DFT results

scalar-relativistic r²SCAN gives an isolated neutral In–Hg atom pair (lowest-energy state found, classical scattering from the repulsive branch, In incident on Hg at rest, as a function of laboratory energy) (remark: not checked against measurements) a Sn at 157 eV of 427 eV Å², a Sn at 472 eV of 840 eV Å², a Sn at 1572 eV of 1610 eV Å² and a Sn at 4717 eV of 2710 eV Å².

scalar-relativistic r²SCAN gives an isolated neutral B–Tc atom pair (lowest-energy state found, classical scattering from the repulsive branch, Tc incident on B at rest, as a function of laboratory energy) (remark: not checked against measurements) a Sn at 1006 eV of 415 eV Å², a Sn at 3017 eV of 720 eV Å², a Sn at 10057 eV of 1100 eV Å² and a Sn at 30171 eV of 1420 eV Å².

scalar-relativistic r²SCAN predicts that an isolated neutral Ne–Cl atom pair (lowest-energy state found, classical scattering from the repulsive branch, Cl incident on Ne at rest, as a function of laboratory energy) (remark: not checked against measurements) has a Sn at 276 eV of 294 eV Å², a Sn at 827 eV of 502 eV Å², a Sn at 2757 eV of 766 eV Å² and a Sn at 8270 eV of 910 eV Å².

scalar-relativistic r²SCAN predicts that an isolated neutral N–W atom pair (lowest-energy state found, classical scattering from the repulsive branch, W incident on N at rest, as a function of laboratory energy) (remark: not checked against measurements) has a Sn at 1412 eV of 489 eV Å², a Sn at 4237 eV of 924 eV Å², a Sn at 14125 eV of 1590 eV Å² and a Sn at 42375 eV of 2280 eV Å².

scalar-relativistic r²SCAN gives an isolated neutral Li–Cd atom pair (lowest-energy state found, classical scattering from the repulsive branch, Li incident on Cd at rest, as a function of laboratory energy) (remark: not checked against measurements) a Sn at 106 eV of 24.7 eV Å², a Sn at 319 eV of 38.1 eV Å², a Sn at 1062 eV of 53.9 eV Å² and a Sn at 3185 eV of 64.9 eV Å².

scalar-relativistic r²SCAN gives an isolated neutral Ga–Sn atom pair (lowest-energy state found, classical scattering from the repulsive branch, Sn incident on Ga at rest, as a function of laboratory energy) (remark: not checked against measurements) a Sn at 270 eV of 562 eV Å², a Sn at 811 eV of 1090 eV Å², a Sn at 2703 eV of 2010 eV Å² and a Sn at 8108 eV of 3170 eV Å².

scalar-relativistic r²SCAN predicts that an isolated neutral La–Ir atom pair (lowest-energy state found, classical scattering from the repulsive branch, Ir incident on La at rest, as a function of laboratory energy) (remark: not checked against measurements) has a Sn at 238 eV of 621 eV Å², a Sn at 715 eV of 1290 eV Å², a Sn at 2384 eV of 2590 eV Å² and a Sn at 7151 eV of 4410 eV Å².

scalar-relativistic r²SCAN gives an isolated neutral P–Rb atom pair (lowest-energy state found, classical scattering from the repulsive branch, P incident on Rb at rest, as a function of laboratory energy) (remark: not checked against measurements) a Sn at 136 eV of 213 eV Å², a Sn at 409 eV of 368 eV Å², a Sn at 1362 eV of 581 eV Å² and a Sn at 4087 eV of 818 eV Å².